{"formula": "EuGe2-type BaSi2", "case": "+0.75% biaxial strain in the (11-20) plane", "xc": "DFT-PBEsol", "DOS within ~0.2 eV of EF [states/eV per atom]": 0.360, "mean Fermi speed [10⁵ m/s]": 5.886, "E(ε) − E(0) [meV atom⁻¹]": 0.947, "mean in-plane stress σ∥ (positive = tensile) [GPa]": 0.832}
{"formula": "tetragonal Cu3Sn", "sg": "I4/mmm", "xc": "mBEEF", "DOS within ~0.2 eV of EF [states/eV per atom]": 0.229, "mean Fermi speed [10⁵ m/s]": 10.40}
{"formula": "tetragonal AgAl5Ti4", "sg": "P4/mmm", "xc": "TPSS", "DOS within ~0.2 eV of EF [states/eV per atom]": 0.728}
{"formula": "RhAuCu4", "sg": "Pmmm", "xc": "optPBE-vdW", "DOS within ~0.2 eV of EF [states/eV per atom]": 0.707}